Calculations on the (100) surface of tetragonal Mn$_{5}$ZnGa$_{2}$ (I4/mmm, tetragonal) (3.8 Å film) with r2SCAN+SOC yield a density of states within about 0.2 eV of the Fermi level of 0.680 states/eV per atom, a largest spin moment on one atom of 3.738 μB and a largest orbital moment on one atom, in size of 0.006 μB.
With DFT-PBEsol, we obtain for the (11$\bar{2}$0) surface of hexagonal Sc$_{2}$SbSe (P$\bar{6}$m2, hexagonal) (7.9 Å film) a density of states within about 0.2 eV of the Fermi level of 0.685 states/eV per atom.
With DFT (r2SCAN), we obtain for NbNi3 (Pmmn) a density of states within about 0.2 eV of the Fermi level of 0.627 states/eV per atom.
Calculations on a (101) thin film of Nb$_{5}$Al$_{3}$ (about 11 Å thick, with Zr for the outermost Nb) with DFT (r2SCAN) yield a density of states within about 0.2 eV of the Fermi level of 0.813 states/eV per atom.
Calculations on the (110) surface of cubic NbW$_{2}$Mo (Fm$\bar{3}$m, cubic) (4.5 Å film) with DFT-PBEsol yield a density of states within about 0.2 eV of the Fermi level of 1.029 states/eV per atom.
Calculations on the (110) surface of tetragonal YbPb (P4/mmm, tetragonal) (12.5 Å film) with r2SCAN+SOC (remark: doubtful) yield a density of states within about 0.2 eV of the Fermi level of 4.878 states/eV per atom.
Calculations on the (101) surface of tetragonal Mg$_{2}$Pt (I4/mcm, tetragonal) (14.7 Å film) with hybrid DFT (HSE06) (remark: doubtful) yield a density of states within about 0.2 eV of the Fermi level of 0.296 states/eV per atom.
With TM, we obtain for monoclinic La$_{2}$AlSi (P2$_{1}$/m, monoclinic) a density of states within about 0.2 eV of the Fermi level of 0.926 states/eV per atom.
Calculations on the (001) surface of Pd8InGa2 (Immm) (18.2 Å film) with mBEEF yield a density of states within about 0.2 eV of the Fermi level of 0.404 states/eV per atom.
With DFT (r2SCAN), we obtain for the (110) surface of AgCuAl3 (I4mm) (5.9 Å film) a density of states within about 0.2 eV of the Fermi level of 0.471 states/eV per atom.
With r2SCAN+D3(BJ)-ATM, we obtain for Zr3MoAl2N2 (P3m1) a density of states within about 0.2 eV of the Fermi level of 0.368 states/eV per atom.
With DFT (r2SCAN), we obtain for the (11$\bar{2}$0) surface of rhombohedral Pt$_{2}$PdNi$_{4}$ (R3m, rhombohedral) (5.3 Å film) a density of states within about 0.2 eV of the Fermi level of 0.677 states/eV per atom, a spin polarisation near the Fermi level of -42.91 % and a largest spin moment on one atom of 1.272 μB.
Calculations on the (110) surface of tetragonal NbRuRhAl (P4mm, tetragonal) (6.3 Å film) with DFT (r2SCAN) yield a density of states within about 0.2 eV of the Fermi level of 0.523 states/eV per atom.
With optPBE-vdW, we obtain for the (11$\bar{2}$0) surface of hexagonal Sc$_{2}$NS (P6$_{3}$/mmc, hexagonal) (8.3 Å film) a density of states within about 0.2 eV of the Fermi level of 0.379 states/eV per atom.
Calculations on the (0001) surface of CrRu3 (P63/mmc) (8.4 Å film) with DFT (r2SCAN) yield a density of states within about 0.2 eV of the Fermi level of 1.045 states/eV per atom.
Calculations on tetragonal tetratantalum hafnium pentacarbide (HfTa$_{4}$C$_{5}$) (I4/m, tetragonal) with r2SCAN+SOC yield a density of states within about 0.2 eV of the Fermi level of 0.276 states/eV per atom.
Calculations on the (100) surface of monoclinic Au$_{4}$Ag$_{3}$Sn$_{2}$ (C2/m, monoclinic) (4.4 Å film) with DFT (LDA) (remark: doubtful) yield a density of states within about 0.2 eV of the Fermi level of 0.499 states/eV per atom.
With DFT (r2SCAN), we obtain for the (100) surface of TaGa2Al (I4/mmm) (7.6 Å film) a density of states within about 0.2 eV of the Fermi level of 0.455 states/eV per atom.
With DFT-PBEsol, we obtain for the (110) surface of Mg5Au4Ge (P4/mmm) (9.2 Å film) a density of states within about 0.2 eV of the Fermi level of 0.350 states/eV per atom.
With DFT-PBEsol, we obtain for the (001) surface of MgAu6Zn5 (Immm) (6.6 Å film) a density of states within about 0.2 eV of the Fermi level of 0.402 states/eV per atom.
With vdW-DF2, we obtain for a (10$\bar{1}$0) thin film of LaNi$_{2}$Ga (about 11 Å thick (on the ordered crystal's own axes), with Lu for the outermost La) a density of states within about 0.2 eV of the Fermi level of 0.802 states/eV per atom.
With DFT (r2SCAN), we obtain for the (0001) surface of rhombohedral Sc$_{2}$Hf$_{2}$Zr (R$\bar{3}$m, rhombohedral) (13.0 Å film) a density of states within about 0.2 eV of the Fermi level of 2.007 states/eV per atom.
With r2SCAN+rVV10, we obtain for the (10$\bar{1}$0) surface of hexagonal ScZn$_{2}$ (P6$_{3}$/mmc, hexagonal) (9.0 Å film) a density of states within about 0.2 eV of the Fermi level of 0.734 states/eV per atom.
With WC, we obtain for the (111) surface of Nb (Fd-3m) (6.6 Å film) a density of states within about 0.2 eV of the Fermi level of 1.013 states/eV per atom.
Calculations on cubic BaCaZnIn (F$\bar{4}$3m, cubic) with BEEF-vdW yield a density of states within about 0.2 eV of the Fermi level of 0.784 states/eV per atom and a mean Fermi velocity of 4.113 10⁵ m/s.
Calculations on the (100) surface of tetragonal Zr$_{6}$PdIn (I4/mmm, tetragonal) (6.6 Å film) with DFT-PBEsol yield a density of states within about 0.2 eV of the Fermi level of 1.589 states/eV per atom.
With DFT (r2SCAN), we obtain for the (110) surface of GdCu (Pm-3m) (7.3 Å film) a density of states within about 0.2 eV of the Fermi level of 0.998 states/eV per atom, a spin polarisation near the Fermi level of 21.82 % and a largest spin moment on one atom of 7.375 μB.
With rVV10, we obtain for a (100) thin film of MgSnP (about 9 Å thick (on the ordered crystal's own axes), with Cd for the outermost Mg) (remark: doubtful) a density of states within about 0.2 eV of the Fermi level of 0.302 states/eV per atom.
Calculations on the (10$\bar{1}$0) surface of hexagonal Sc$_{3}$CoGa$_{3}$Sn$_{2}$ (P$\bar{6}$2m, hexagonal) (18.0 Å film) with DFT (r2SCAN) yield a density of states within about 0.2 eV of the Fermi level of 0.329 states/eV per atom.
Calculations on the (10-11) surface of Sc4HfN4 (R-3m) (5.5 Å film) with DFT-PBEsol yield a density of states within about 0.2 eV of the Fermi level of 0.725 states/eV per atom.
Calculations on the (100) surface of TaW4 (I4/m) (7.1 Å film) with DFT (r2SCAN) yield a density of states within about 0.2 eV of the Fermi level of 0.758 states/eV per atom.
Calculations on the (100) surface of orthorhombic Ti$_{5}$Sn (Cmmm, orthorhombic) (6.0 Å film) with DFT (r2SCAN) yield a density of states within about 0.2 eV of the Fermi level of 1.341 states/eV per atom.